Computed values

CCSD(T)//ωB97X-D3(BJ) run on reaction RuCl(g) → Ru(g) + Cl(g) (remark: not checked against measurements; includes a large, rough spin-orbit shift; an atom's spin-orbit lowering may be too small) finished: bond dissociation energy at 0 K = 3.64 eV
r2SCAN+rVV10 run on clean Mo(110), bis(cyclopentadienyl)dihydridomolybdenum adsorbed on a full inhibitor layer of butanethiol (bound by BuSH → C4H9S* + ½ H2; 5.9 per nm²), 1.54 nm² cell (remark: not checked against measurements) finished: adsorption energy for molecular (undissociated) adsorption, negative if favorable = -0.41 eV
PBEsol (partly with r2SCAN force constants) + T-matrix and Boltzmann transport run on 3C-carborundum, Si vacancy, charge +2, no free-carrier scattering, 1e20 defects/cm³ (remark: the same calculation in r2SCAN missed its lab check on dopants that give free carriers; the defect's scattering is probably a little low; may not be converged in the phonon mesh; the change in the bonds probably reaches beyond the atoms calculated; rough, as its electronic state depends on the k-points; a lower structure may have been missed; this charge state may not be the stable one; sensitive to a small gap between the defect's levels) finished: relative decrease in lattice thermal conductivity κ_L at 300 K = 65 %, defect-induced thermal resistivity at 300 K = 3.9 m K/kW
optB88-vdW//rev-vdW-DF2 run on the reaction CH3NCH* → CH3NC* + H* on Co/Si-terminated CoSi(100) (remark: the same calculation in rev-vdW-DF2 missed its lab check) finished: reaction barrier measured from the adsorbed reactant = 1.03 eV
ωB97M-V//ωB97X-D3(BJ) run on gaseous AlH2(CO), name: carbonyldihydridoaluminium (remark: not checked against measurements) finished: adiabatic electron affinity (AEA) = 0.93 eV
HSE06 run on an O vacancy in amorphous InGaZnO4 of low density (4.75 g/cm³), mean over 4 sites with 3 In around the O site (remark: a learned potential made the glass; not checked against measurements; the RPA puts such levels lower in energy) finished: +2/0 defect level depth below the conduction band edge (positive = below E_C), after any hop to a lower-energy site in each charge state = 0.35 eV, E_C − ε(+2/0), both charge states at one site = 0.61 eV
r2SCAN-D4//ωB97X-D3(BJ) run on gas-phase electron–SnHI collision process yielding the SnI⁺ fragment ion, a neutral H atom and 2 free electrons (remark: not checked against measurements) finished: thermodynamic energy threshold E_thr at 0 K = 9.47 eV
r2SCAN+rVV10 run on rock-salt MgO with 1 Be for Mg in 16 formula units, (111) film at -1% biaxial strain, space group Cm, pseudocubic axes a ≤ b ≤ c (remark: this method missed its lab check; r2SCAN+rVV10 missed a lab check of how strain shifts anatase's soft mode) finished: a-axis soft-mode frequency = 418 cm⁻¹, b-axis soft-mode frequency = 418 cm⁻¹, soft-mode frequency ω_s in the c direction = 376 cm⁻¹, fractional soft-mode contribution to ε_ion along a = 0.13, ratio of the soft-mode dielectric strength to the ionic permittivity along b = 0.13, c-axis soft-mode contribution normalized to the c-axis ionic dielectric constant = 0.12
r2SCAN + spin-orbit coupling + Boltzmann transport with a constant mean free path run on hexagonal PPtY [#187], r2SCAN structure (remark: the same calculation in r2SCAN missed its lab check; a component's sign depends on the scattering that is assumed) finished: low-field Hall coefficient R_0 for H ∥ a at T = 295 K = -1.19 ×10⁻¹⁰ m³/C, normal Hall coefficient at 295 K in a weak magnetic field parallel to c (negative for n-type conduction) = 10.6 ×10⁻¹⁰ m³/C, direction-averaged ordinary low-field Hall coefficient R_H at 295 K (negative for electrons) = 2.75 ×10⁻¹⁰ m³/C
r2SCAN + spin-orbit coupling run on orthorhombic Hg11K3 [#71], r2SCAN structure, axes a < b < c finished: areal ballistic conductance for transport normal to the (111) plane = 0.249 ×10¹⁵ S/m²
LDA run on cation-codoped polar orthorhombic ZrO2 containing Sc (12.5% of cation sites) and Ta (12.5% of cation sites), stress-free, one quasi-random Zr24Sc4Ta4O64 cell (remark: not checked against measurements) finished: cell parameter a = 5.187 Å, cell parameter b = 4.982 Å, unit-cell dimension along the c axis = 5.004 Å
ωB97M-V//r2SCAN+rVV10 run on clean (11-20)-oriented GaN surface, reaction SiH4(g) → SiH3* + H* (dissociative adsorption; SiH3 goes to the N atom and H to the Ga atom) at two bonded surface atoms (bare Ga and bare N), 1.14 nm² cell (remark: r2SCAN+rVV10 missed its lab check on barriers) finished: E_a (relative to the adsorbed state) = 0.40 eV, ΔE‡ measured from the infinitely separated reactants = -0.16 eV, reverse barrier = 1.80 eV, overall reaction barrier, maximum energy rise from any state to a subsequent state = 0.40 eV
r2SCAN+rVV10 run on SiMeCl3 adsorbed on bare NiAl(110), coverage 1.08 per nm², intact (remark: this method missed its lab check; at best metastable, as a reacted form is lower in r2SCAN+rVV10) finished: adsorption energy (negative if bound) = -0.40 eV
PBE0-D3(BJ)//ωB97X-D3(BJ) run on dissociative (e,2e) reaction of gas-phase HfCl2 leading to neutral HfCl and the Cl⁺ ion (remark: not checked against measurements) finished: thermodynamic energy threshold E_thr at 0 K = 18.23 eV
PBE0-D3(BJ)//ωB97X-D3(BJ) run on gas-phase dissociation V(OiPr)3 → V(OiPr)2 + OiPr (remark: not checked against measurements) finished: bond dissociation energy at 0 K = 3.38 eV
ωB97M(2)//PBE0-D3(BJ) run on the gas-phase reaction MoCl5Br → MoCl5 + Br finished: reaction enthalpy for bond cleavage at 298 K = 71.6 kJ mol⁻¹